Simulation summary

Formula; Space group; Case; Theory; Remark; Defect concentration n_d that lowers κ_L by 10% at room temperature [per cm³]; Defect concentration n_d that lowers κ_L by 50% at room temperature [per cm³]
diamond cubic Si; Fd-3m; Cu on Si's site, charge -1, no free-carrier scattering; HSE06 (partly with r2SCAN force constants) + T-matrix and Boltzmann transport; "the same calculation in r2SCAN missed its lab check on dopants that give free carriers; rough, as its electronic state depends on the k-points; the force constants are rough"; 1.4e+18; 3e+19